The (0001) surface of Bi2O3 in R-3c (6.9 Å film) was studied in HSE06@PBE, where its electron affinity equals 1.70 eV.

A two-dimensional structure of CuI in P3m1 (3L) was studied in PBE+D3(BJ), where its electron affinity equals 3.00 eV. In experiments on CuI (F-43m), the electron affinity is 3 eV.

Within r2SCAN+rVV10, a two-dimensional structure of InS in P6$_3$/mmc (2L) is found to have an electron affinity of 4.52 eV.

Within PBE, a (11-20) slab of In$_2$CTe in R3m (8.0 Å thick film) is found to have an electron affinity of 4.21 eV.

Within PBEsol, a (10-11) slab of CaAl2Si2-type BaCd$_2$As$_2$ (13.9 Å thick film) is found to have an electron affinity of 3.93 eV.

Within LDA, a two-dimensional structure of ordered GaTe$_{0.5}$Se$_{0.5}$ in R3m (2L) (remark: doubtful) is found to have an electron affinity of 4.08 eV.

A (100) slab of GeSi$_2$ in C2/m (H-passivated thin film, t = 11.7 Å) was studied in PBE0@PBE, where its electron affinity equals 3.02 eV.

A (110) thin film of Cd$_2$As$_2$O$_7$ (slab thickness of about 11 Å) was studied in PBE0@PBE, where its electron affinity equals 4.50 eV.

Within PBE, a (11-20) slab of CuPt-ordered In$_{0.5}$Ga$_{0.5}$Sb (4.4 Å thick film) is found to have an electron affinity of 3.71 eV.

A two-dimensional structure of TiSSe in P6$_3$mc (4L) was studied in LDA (remark: doubtful), where its electron affinity equals 6.07 eV.

A two-dimensional structure of ordered MoS$_{0.5}$Te$_{1.5}$ in Pmc2$_1$ (number of layers: 1) was studied in rev-vdW-DF2 (remark: doubtful), where its electron affinity equals 3.82 eV.

A (11-20) slab of ordered Cd$_{0.5}$Zn$_{0.5}$Se in P3m1 (6.2 Å thick film) was studied in PBEsol, where its electron affinity equals 3.92 eV.

Within r2SCAN, the (11-20) surface of CdSiCTe in R3m (5.8 Å film) is found to have an electron affinity of 4.44 eV.

Within PBE, a (100) slab of ordered Ga$_{0.2}$Al$_{0.8}$As in Imm2 (8.1 Å thick film) (remark: doubtful: the k-points may have missed a band edge, or a crossing of bands) is found to have an electron affinity of 4.08 eV.

A (11-20) slab of MgCd$_2$Zn$_2$Te$_5$ in R3m (8.9 Å thick film) was studied in LDA, where its electron affinity equals 3.72 eV.

The (110) surface of diamond cubic Si in Fd-3m (9.6 Å film, hydrogen-capped) was studied in HSE06@PBE, where its electron affinity equals 3.38 eV.

Within LAK, a two-dimensional structure of ScHO$_2$ in Cmc2$_1$ (3L) is found to have an electron affinity of 0.81 eV.

The (001) surface of rutile SnO2 in P42/mnm (8.1 Å film) was studied in revPBE+D3(BJ), where its electron affinity equals 6.07 eV. In the lab, SnO2 (P42/mnm) shows an electron affinity of 4.8 eV.

A two-dimensional structure of 1T-HfSe$_2$ in P-3m1 (4L) was studied in HSE06, where its electron affinity equals 4.91 eV.

A two-dimensional structure of SnPtS$_2$Se$_2$ in Pm (2L) was studied in LDA (remark: doubtful), where its electron affinity equals 4.75 eV.

Within PBE, a (100) slab of alpha-PbO2-type GeO$_2$ (4.3 Å thick film) is found to have an electron affinity of 5.83 eV.

A (001) thin film of RbBH$_4$ (slab thickness of about 10 Å, surface indexed in the ordered cell) was studied in HSE06, where its electron affinity equals 0.71 eV.

A (001) film of SiO2 (about 9 Å thick, with S for the outermost O) was studied in HSEsol, where its electron affinity equals 3.85 eV.

Within PBE, a (010) slab of In$_3$PAsSb in Imm2 (4.4 Å thick film) is found to have an electron affinity of 3.79 eV.